DFT results

According to r2SCAN+U, CaV₄O₂₀P₄ (P1̄, triclinic) has a 44 component of the elastic stiffness tensor in Voigt notation of 84.9 GPa, a 55 component of the elastic stiffness tensor in Voigt notation of 68.4 GPa, a 66 component of the elastic stiffness tensor in Voigt notation of 77.7 GPa, a 14 component of the elastic stiffness tensor in Voigt notation of 7.0 GPa, a 15 component of the elastic stiffness tensor in Voigt notation of -13.9 GPa and a 16 component of the elastic stiffness tensor in Voigt notation of -1.5 GPa.
At the r2SCAN level, NiFeAs (Pm, monoclinic) shows a 11 component of the elastic stiffness tensor in Voigt notation of 224 GPa, a 12 component of the elastic stiffness tensor in Voigt notation of 103 GPa, a 13 component of the elastic stiffness tensor in Voigt notation of 106 GPa, a 22 component of the elastic stiffness tensor in Voigt notation of 214 GPa, a 23 component of the elastic stiffness tensor in Voigt notation of 98.0 GPa and a 33 component of the elastic stiffness tensor in Voigt notation of 210 GPa.